We ran GAM on Fe2O9RuSr3 (P-3m1) and found that its net magnetic moment μ is 0.75 μB per atom.

We ran PBEsol on Co3Ni (P4/mmm) and found that its net magnetic moment μ is 1.42 μB per atom.

When CCoHo (P42/mmc) (at 2.5 GPa) is calculated with rMS-RPBEl, the net magnetic moment μ is 1.54 μB per atom.

When C4H12Cl2CoN20 (P4nc) (at 16 GPa) is calculated with vdW-DF, the net magnetic moment μ is 0.03 μB per atom.

When Cr2Rh3 (I4/mmm) is calculated with r2SCAN, the net magnetic moment μ is 1.07 μB per atom.

When AgINi2O6 (R3) (+1% biaxial strain in the (0001) plane) is calculated with r2SCAN (remark: not the ground state), the net magnetic moment μ is 0.40 μB per atom.

When MnCo3Pd (Imm2) is calculated with PBEsol (remark: doubtful), the net magnetic moment μ is 0.51 μB per atom.

When paramelaconite (Cu4O3) (-1.6% biaxial strain in the (110) plane) is calculated with HSE06, the net magnetic moment μ is 0.29 μB per atom.

We ran mTASK on SmAg2Ge2 (I4/mmm) (+2% biaxial strain in the (001) plane) and found that its net magnetic moment μ is 1.15 μB per atom.

When Ge2Mn2Tm (I4/mmm) is calculated with HSE06, the net magnetic moment μ is 1.86 μB per atom.

When NiAgPd2Au2 (P3m1) is calculated with LDA, the net magnetic moment μ is 0.04 μB per atom.

When Mn2O6TiZn (R3) (+1.5% biaxial strain in the (0001) plane, other dimensions held) is calculated with HSE06, the net magnetic moment μ is 0.20 μB per atom.

When CuKS3U (Cmcm) is calculated with AM05, the net magnetic moment μ is 0.33 μB per atom.

We ran r2SCAN on C5Si3TiV (P3m1) (on the lattice of TiSi3TaC5) and found that its net magnetic moment μ is 0.06 μB per atom.

We ran rVV10 on Cl6Na2Os (R-3) (-1.5% biaxial strain in the (0001) plane) and found that its net magnetic moment μ is 0.22 μB per atom.

When Th3P4-type S4Sm3 (on the lattice of La3S4) is calculated with r2SCAN, the net magnetic moment μ is 2.29 μB per atom.